Crystal; Symmetry; Functional; Remark; Result
Pb2CdFeO4; Pmmm; DFT-PBEsol; -; cell volume per atom 14.9 Å³ per atom
magnesium chromium oxide (MgCrO₂); P4/mmm; DFT-PBEsol; not the ground state; E_form -1.79 eV per atom